DFT (PBE) gives Ge7Si3Sn2 (space group No. 156) a lattice parameter a of 4.113 Å and a c of 20.38 Å.

r2SCAN meta-GGA predicts that substitutional Sb on the Te site (site 2 of 2) in Cd2S3Te2Zn3 (space group No. 160) (1 of 8 replaced) has a lattice parameter a of 4.141 Å, a c of 51.17 Å, an average bond length at the dopant site (4 nearest neighbors) of 2.627 Å and a relative change in volume per atom of -0.248 %.

In the lab, Rb0.5K0.5Cl (alloy, rock salt, Fm-3m) shows a density of 2.434 g/cm³ (300 K, X-ray density). DFT (PBE) predicts that ordered Rb0.5K0.5Cl (space group No. 123) has a lattice parameter a of 4.635 Å, a c of 6.554 Å, a ρ_calc of 2.305 g/cm3, a mean distance to the closest neighbouring atom of 3.277 Å and a minimum distance between any two atoms of 3.277 Å.

DFT (PBEsol) predicts that Cs2SBr3I3 (space group R3m) has a lattice parameter a of 7.765 Å, a c of 18.82 Å, a ρ_calc of 4.655 g/cm3, a mean distance to the closest neighbouring atom of 2.876 Å and a mean nearest-neighbour (NN) distance of cesium for a coordination number of 12 of 3.872 Å.